Computed values

Helium trapped by the aluminum vacancy in Mo3Al [Pm-3n, #223] (He adjacent to 12 Mo) was studied in r²SCAN, where its lowest of the three local vibrational mode energies of He (host atoms fixed) equals 42 meV, its second-lowest of the three local vibrational mode energies of He (host atoms fixed) equals 42 meV and its highest of the three localised-mode energies of helium (frozen host) equals 42 meV.
Within ωB97X-D3(BJ), the reactant complex of the gas-phase ligand exchange Ti(N(CH3)2)4 + Al(CH3)2Cl → Ti(N(CH3)2)3Cl + Al(N(CH3)2)(CH3)2 (singlet) is found to have a r(Al–N) for the bond made in the reaction of 1.97 Å and a MBO(Al–N) for the bond formed during the reaction of 0.51.
The etch step (*C)2Si(OH)2 + H2O(g) → (*C)Si(OH)3 + *CH (H2O breaking the Si-C back bond; once the site has reacted with 1 H2O) on H/4H-SiC(0001) at a coverage of one H on every surface Si site (in-plane cell area of 0.98 nm²) was studied in r2SCAN+rVV10 (remark: on the hexagonally stacked one of this polytype's two terraces), where its Si-O distance at the transition state (a bond that the reaction forms) equals 1.76 Å, its C-H distance at the transition state (a bond that the reaction forms) equals 2.14 Å, its oxygen–hydrogen separation in the transition state for the bond that breaks equals 1.00 Å, its silicon–carbon separation in the transition state for the bond that breaks equals 3.23 Å and its lower-bound value of the transition structure's imaginary frequency equals 433 cm-1.
Cr on Hf's site in monoclinic HfO2 [P21/c] (charge -1, 3 unpaired electrons, no free-carrier scattering, 1e20 defects/cm³, 300 K, relaxation-time approximation) was studied in HSE06 (partly with r2SCAN force constants) + T-matrix and Boltzmann transport (remark: the same calculation in r2SCAN missed its lab check on dopants that give free carriers; the defect's scattering is probably a little low; leaves out scattering by the defect's spin or reorientation; the host's anharmonic force constants fit less well than usual), where its frequency below which phonons carry 50% of the heat equals 2.2 THz and its phonon mean-free-path threshold below which 50% of heat conduction occurs equals 43 nm.
Within ωB97M-V//r2SCAN+rVV10, the reaction Sn* + 4 F* + en(g) → Sn vacancy + SnF4(en)(g) (en = ethylenediamine) at a top Sn atom (originally bonded to 6 F) on (001) facet of SnF4 (cell area 1.65 nm²) (remark: not checked against measurements) is found to have a ΔE_rxn per atom removed (overall reaction) of 1.94 eV.
An O atom (bonded to 1 In and 2 Ga; 3.66 Å from the defect) at an O vacancy holding one H (charge -1; as H on metal; the missing O was bonded to 1 In, 1 Ga and 1 Zn; nearest metals Zn at 1.7 Å, Ga at 1.9 Å, In at 2.6 Å, Ga at 3.0 Å and Ga at 3.4 Å) in amorphous oxide with a metal composition of In:Ga:Zn = 1:2:1 was studied in r²SCAN (remark: such values missed their lab check; a learned potential made the glass; it may ionize in a larger cell; metals trap two of the electrons, and in HSE06 such forms are almost never as stable as charge +1), where its ¹⁷O C_Q equals -3.57 MHz and its EFG asymmetry parameter η equals 0.80.
Within RPBE//r2SCAN+rVV10, the reaction Ga(C2H5)3(g) → Ga(C2H5)2* + C2H5* (dissociative adsorption) at two atoms of one trimer (bare As and bare As) on InAs(111)B-2×2 free of foreign adsorbates (surface supercell of 1.92 nm²) (remark: not checked against measurements) is found to have an adsorption energy of the reactant before it reacts (negative values mean binding) of 0.38 eV and a product energy referenced to the separated reactants, at the energetically preferred site found of 0.01 eV.
Within transition-state theory on ωB97M-V//r2SCAN+rVV10, the reaction N-H* + HfBr4 → N-HfBr3* + HBr (first ligand exchange) on β-Si3N4(0001), surface coverage 6.0 NH2 nm⁻² and 6.0 NH nm⁻² (surface supercell of 1.50 nm²) (remark: r2SCAN+rVV10 missed its lab check on barriers; a lower path may exist; the products lie above the transition state) is found to have a log k (base 10, s⁻¹) referenced to the adsorbed state, T = 100 °C of 1.2, a log k (base 10, s⁻¹) referenced to the adsorbed state, T = 200 °C of 3.5, a log k (base 10, s⁻¹) referenced to the adsorbed state, T = 300 °C of 5.0 and a log k (base 10, s⁻¹) referenced to the adsorbed state, T = 400 °C of 6.0.
Within PBE0-D3(BJ)/SMD//B3LYP-D4, Si–Ge bond oxidation in SiH3-GeH3 (SiGe model cluster) by aqueous ClO⁻ (etchant conc. 1 M, single-step oxidation, 3 added explicit H₂O) (remark: this method missed its lab check; only the oxidant's O transfer was searched, and its Cl transfer may be much faster; ωB97M-V's barriers for Ge and SiGe are far above those from measured etch rates) is found to have an overall free-energy barrier ΔG‡ (25 °C, largest climb from the reactants or any earlier minimum) of 54.0 kJ mol⁻¹ and a base-10 logarithm of the per-bond Eyring rate in s⁻¹ at 25 °C and an etchant concentration of 1 mol L⁻¹ of 3.3.
A vanadium substitutional on Si in disilicon dinitride oxide (Si2N2O) [Cmc21, #36] (charge -1, spin 1, about C1 symmetry, nucleus: V with 1 O at 1.81 Å and 3 N at 1.92 to 1.95 Å, part of the defect and with the most spin) was studied in r2SCAN on HSE06 geometries (remark: transition-metal guests' couplings missed their lab check; the orbital term is left out, and may be large), where its isotropic ⁵¹V hyperfine coupling constant equals -61.0 MHz and its ⁵¹V anisotropic hyperfine coupling constant b (A∥ = A_iso + 2b) equals -26.7 MHz.
Substitutional Pt in diamond-cubic germanium (at the measured lattice, charge -1, spin 1/2, about Cs symmetry, nucleus: Ge with 4 Ge at 2.44 to 2.46 Å, 3.87 Å from the atom with the most spin, mean of 2 alike) was studied in HSE (remark: sensitive to the k-mesh), where its site spin magnetisation (Voronoi-cell integration) equals 0.021 electrons, its Ns↑ − Ns↓ in the atom's PAW sphere equals 0.004 electrons, its integrated p spin density inside the atomic PAW sphere equals 0.009 electrons and its integrated d spin density inside the atomic PAW sphere equals 0.001 electrons.
Within HISS, the vacancy–Ca complex (V_Ga–Ca_Ga) in hexagonal gallium nitride (spin magnetic moments of 2 and 1 μB in charge states -2 and -3, respectively) (remark: one charge is never the lowest (negative U); the pair isn't bound at some charges; such barriers missed their lab check, and real ones can be far lower) is found to have a Marcus activation energy for electron capture by the defect in charge state -2 of 0.26 eV and an activation barrier for capture of a hole at charge -3, Marcus model of 1.11 eV.
Within GGA-PBEsol, NaCl-type MgO with 4 Ga on Mg sites and 2 vacant Mg sites in 16 formula units (lowest-energy configuration found, zero stress, space group C2/m, pseudocubic axes with a ≤ b ≤ c) (remark: the same calculation in PBEsol on the r2SCAN+rVV10 structure missed its lab check) is found to have an aa component of the electronic dielectric tensor of 3.44, a bb component of the electronic dielectric tensor of 3.46 and a c-axis electronic dielectric constant of 3.55.
Within rev-vdW-DF2, the reaction Ru(C2H5)Cp(CO)2* → Ru(cyclo[CCHCHCHCH])(C2H5)(CO)2* + H* on Ru(10-15) precovered with 4.1 C2H5 per nm² (A = 1.69 nm²) (remark: the barrier may be far too high, as the path may not begin at the reactant's lowest pose) is found to have a dTS(C-H), breaking bond of 1.49 Å, a modulus of the imaginary harmonic frequency of the transition structure on a rigid slab of 768 cm-1, a q_Bader(ads) at the TS of -1.06 e and a ZPE difference between transition state and initial state of -0.11 eV.
An O atom (bonded to 3 In and 1 Zn; 2.55 Å from the defect) at an O vacancy holding one H (charge -1; as H on metal; the missing O was bonded to 3 In and 1 Zn; nearest metals In at 2.0 Å, In at 2.0 Å, Zn at 2.3 Å, In at 2.7 Å and Zn at 3.2 Å) in amorphous In-Ga-Zn oxide (In:Ga:Zn = 4:2:3) was studied in LAK on r2SCAN geometries (remark: such values missed their lab check; a learned potential made the glass; it may ionize in a larger cell; metals trap two of the electrons, and in HSE06 such forms are almost never as stable as charge +1), where its ¹⁷O C_Q equals 2.41 MHz.
Ge–O bond cleavage by aqueous F⁻ in Ge(OH)3-OSiH3 (a cluster model of SiGe oxide) (associative pathway, 2 additional explicit waters, etchant concentration 1 mol/L) was studied in DLPNO-CCSD(T)/CBS//B3LYP-D4 plus ωB97M-V/SMD solvation (remark: this method missed its lab check), where its overall free-energy barrier ΔG‡ (25 °C, largest climb from the reactants or any earlier minimum) equals 50.6 kJ mol⁻¹ and its base-10 logarithm of the per-bond Eyring rate in s⁻¹ at 25 °C and an etchant concentration of 1 mol L⁻¹ equals 3.9.